Calculated properties

tetragonal TiPt5Si [No. 123]; DFT (r2SCAN); density: 16.27 g/cm³; energy above competing phases: 163 meV/atom; cohesive energy: 6.13 eV/atom; states at Fermi level: 0.32 per eV per atom